First-principles data

According to PET-OMat-S (machine-learned potential), SrIr2Si2 (I4/mmm) has a mean atomic volume of 18.1 Å³ per atom. According to DFT-LDA, Ge13SiC2 (P1) has a calculated occupied-unoccupied gap of 0.000 eV. At the HSE level, the neutral H_{i} defect in monoclinic Mo2WNbC2 (P2_1, no. 4) (calculated in a cell of 24 atoms) shows a DOS near E_F (about ±0.4 eV) of 0.376 states/eV per atom. At the GGA-PBEsol level, a (100)-cut slab of In5Nb2 (~10 Å thick) shows a calculated bandgap of 0.00 eV. According to PBEsol+DMFT, the (110) surface of MoMnIrSi (F-43m) (8.4 Å film) has a calculated bandgap of 0.00 eV. According to DFT-LDA, the neutral H_{i} defect in trigonal Bi2Ti6N (P-3m1, no. 164) (calculated in a cell of 27 atoms) has a DOS near E_F (about ±0.4 eV) of 0.984 states/eV per atom. At the optB88-vdW level, the neutral Va_{In} defect (next to 4 As) in tetragonal GaIn5P4As2 (P-4m2, no. 115) (24 atoms per supercell, pure elements as reference) (remark: doubtful: it includes the strain energy of another functional's geometry) shows an energy of formation of 2.90 eV. According to r²SCAN, tetragonal BiMg8(100) surface (I4/mmm, no. 139) (19.4 Å thick) has an average nearest-neighbor distance of 3.137 Å, a film thickness (nucleus to nucleus) of 17.71 Å and a min. internuclear distance of 3.107 Å. At the GGA-PBEsol level, rhombohedral Ni9Y2Mg (R3m, no. 160) shows a DOS near E_F (about ±0.4 eV) of 1.019 states/eV per atom, a degree of spin polarisation around E_F of -15.41 %, a G_VRH of 66.85 GPa, an E_Hill of 174.9 GPa, a C11 of 243.4 GPa and a C12 of 115.1 GPa. According to OFR2, a neutral Pt-on-Mg antisite in MgTiPt6 (P4/mmm) (32-atom cell, from the pure elements) (remark: doubtful: it includes the strain energy of another functional's geometry) has an energy of formation of 2.78 eV. According to HSE, cubic RhAsS(001) surface (P2_13, no. 198) (14.4 Å thick) has a γ_surf of 1.24 J/m^2. At the r2SCAN+rVV10+SOC level, the Pb_{Sn} defect (next to 2 Ge and 2 Si) in triclinic SnGe4Si (P1, no. 1) (1 in every 4 substituted) (remark: doubtful: it includes the strain energy of another functional's geometry) shows a substitution energy E_sub of 0.64 eV. At the r²SCAN level, Cd2SeTe (P3m1) shows an a-axis lattice constant of 4.490 Å and a lattice parameter c of 14.66 Å. According to GGA-PBEsol, FeWO4Cl (P4/nmm) (remark: not the ground state) has a maximum atom-resolved spin moment of 4.072 Bohr magnetons. According to r2SCAN+D3(BJ), monoclinic PtSe4 (P2_1/c, no. 14) has an E_f of -0.20 eV/atom. At the HISS level, the (010) surface of KAuCdS2 (P2/c) (21.4 Å film) shows a calculated bandgap of 3.37 eV. At the AM05 level, a neutral Ga vacancy (site 4 of 5) in In2Ga5AlP8 (P3m1) (48-atom cell) (remark: doubtful) shows a total spin magnetic moment of the cell of 1 Bohr magnetons. According to r2SCAN+D3(BJ)-ATM, trigonal ScYRb2S4(11-20) surface (P-3m1, no. 164) (3.9 Å thick) has a calculated lowest direct band-gap energy E_dir of 3.236 eV. According to r²SCAN, the Ag_{Ni} defect in hexagonal InNi3 (P6_3/mmc, no. 194) (16.7% Ag substitution) has a maximum atom-resolved spin moment of 0.225 Bohr magnetons. According to HSE, monoclinic Sn2Zn2PSb3 (C2, no. 5) (remark: doubtful: it includes the strain energy of another functional's geometry) has an E_f of -0.13 eV/atom. According to HISS, D019 SnTi3(10-11) surface (10.3 Å thick) has a DOS near E_F (about ±0.2 eV) of 0.641 states/eV per atom. According to GGA-PBEsol, the Ge_{Al} defect (site 2 of 2) in defect chalcopyrite Al2HgS4 (1 in every 16 substituted) (remark: doubtful: the moment doesn't fit the electron count, so bands are partly filled on this k-mesh) has a total spin magnetic moment of the cell of 0.881 Bohr magnetons and a maximum atom-resolved spin moment of 0.164 Bohr magnetons. According to rev-vdW-DF2, Ba3La3AsP2Se3 (Cm) (remark: doubtful: it includes the strain energy of another functional's geometry) has an E_f of -1.78 eV/atom. At the GGA-PBEsol level, the (010) surface of Sr2Ir2CuSi3 (Amm2) (4.2 Å film) shows a DOS near E_F (about ±0.2 eV) of 0.403 states/eV per atom.